First-principles data

Task: estimate the RPBE on rescaled r²SCAN geometries result for a chlorine interstitial (Cl_i) in iridium oxide (IrO2) (space group P42/mnm) (Cl on the O site with the host atom pushed off it, p(Cl2) = 1 bar, assuming no compound formation) (remark: not checked against measurements).
Answer: base-10 logarithm of the solid solubility of chlorine at 100 °C in atoms per matrix atom -88.7, base-10 logarithm of the solid solubility of chlorine at 400 °C in atoms per matrix atom -51.0 and base-10 logarithm of the solid solubility of chlorine at 800 °C in atoms per matrix atom -33.5